Simulation summary

At the r²SCAN level, BaNi₆Ga₁₂ (R3̄m) shows a volume-specific absorption cross-section σ_abs/V of a small sphere in H₂O (400–700 nm) of 13 μm²/μm³ and a volume-specific absorption cross-section σ_abs/V of a small sphere in H₂O (700–1350 nm) of 3.8 μm²/μm³.
At the r²SCAN level, HfRhPdCu (F4̄3m) shows a volume-specific absorption cross-section σ_abs/V of a small sphere in H₂O (400–700 nm) of 14 μm²/μm³ and a volume-specific absorption cross-section σ_abs/V of a small sphere in H₂O (700–1350 nm) of 5.4 μm²/μm³.
According to r²SCAN, Sc3GaN (Pm-3m) has a volume-specific absorption cross-section σ_abs/V of a small sphere in H₂O (400–700 nm) of 13 μm²/μm³ and a volume-specific absorption cross-section σ_abs/V of a small sphere in H₂O (700–1350 nm) of 1.9 μm²/μm³.
According to r²SCAN, La₃Ni₄Sn₄ (Immm) has a volume-specific absorption cross-section σ_abs/V of a small sphere in H₂O (400–700 nm) of 19 μm²/μm³ and a volume-specific absorption cross-section σ_abs/V of a small sphere in H₂O (700–1350 nm) of 7.8 μm²/μm³.
According to r²SCAN, Mg2Rh5B2Sb (P4/mbm) has a volume-specific absorption cross-section σ_abs/V of a small sphere in H₂O (400–700 nm) of 14 μm²/μm³ and a volume-specific absorption cross-section σ_abs/V of a small sphere in H₂O (700–1350 nm) of 5.3 μm²/μm³.
At the r²SCAN level, Mg₂Hf₂Zr (I4/mmm) shows a volume-specific absorption cross-section σ_abs/V of a small sphere in H₂O (400–700 nm) of 15 μm²/μm³ and a volume-specific absorption cross-section σ_abs/V of a small sphere in H₂O (700–1350 nm) of 3.9 μm²/μm³.
According to r²SCAN, CoPtGa₂ (P4/mmm) has a volume-specific absorption cross-section σ_abs/V of a small sphere in H₂O (400–700 nm) of 17 μm²/μm³ and a volume-specific absorption cross-section σ_abs/V of a small sphere in H₂O (700–1350 nm) of 8.0 μm²/μm³.
At the r²SCAN level, Pd₄PtSb₂ (P4/mmm) shows a volume-specific absorption cross-section σ_abs/V of a small sphere in H₂O (400–700 nm) of 16 μm²/μm³ and a volume-specific absorption cross-section σ_abs/V of a small sphere in H₂O (700–1350 nm) of 5.8 μm²/μm³.
According to r²SCAN, Y₆AsP₂S₃ (C2/m) has a volume-specific absorption cross-section σ_abs/V of a small sphere in H₂O (400–700 nm) of 8.5 μm²/μm³ and a volume-specific absorption cross-section σ_abs/V of a small sphere in H₂O (700–1350 nm) of 32 μm²/μm³.
At the r²SCAN level, LaIr₃Si₂ (Imma) shows a volume-specific absorption cross-section σ_abs/V of a small sphere in H₂O (400–700 nm) of 13 μm²/μm³ and a volume-specific absorption cross-section σ_abs/V of a small sphere in H₂O (700–1350 nm) of 4.8 μm²/μm³.
According to r²SCAN, MgNi₆In₅ (Immm) has a volume-specific absorption cross-section σ_abs/V of a small sphere in H₂O (400–700 nm) of 19 μm²/μm³ and a volume-specific absorption cross-section σ_abs/V of a small sphere in H₂O (700–1350 nm) of 10 μm²/μm³.
At the r²SCAN level, Mn₂Rh₆B (Fm3̄m) shows a volume-specific absorption cross-section σ_abs/V of a small sphere in H₂O (400–700 nm) of 14 μm²/μm³ and a volume-specific absorption cross-section σ_abs/V of a small sphere in H₂O (700–1350 nm) of 3.0 μm²/μm³.
At the r²SCAN level, MgPd12Ga3 (P4/mmm) shows a volume-specific absorption cross-section σ_abs/V of a small sphere in H₂O (400–700 nm) of 14 μm²/μm³ and a volume-specific absorption cross-section σ_abs/V of a small sphere in H₂O (700–1350 nm) of 5.1 μm²/μm³.
According to r²SCAN, Ta₄Nb₃ (R3̄m) has a volume-specific absorption cross-section σ_abs/V of a small sphere in H₂O (400–700 nm) of 16 μm²/μm³ and a volume-specific absorption cross-section σ_abs/V of a small sphere in H₂O (700–1350 nm) of 4.2 μm²/μm³.
According to r²SCAN, NdNiP (P6₃/mmc) has a volume-specific absorption cross-section σ_abs/V of a small sphere in H₂O (400–700 nm) of 19 μm²/μm³ and a volume-specific absorption cross-section σ_abs/V of a small sphere in H₂O (700–1350 nm) of 7.4 μm²/μm³.
According to r²SCAN, La₃PdPt₂Sn₃ (P6̄2m) has a volume-specific absorption cross-section σ_abs/V of a small sphere in H₂O (400–700 nm) of 15 μm²/μm³ and a volume-specific absorption cross-section σ_abs/V of a small sphere in H₂O (700–1350 nm) of 3.9 μm²/μm³.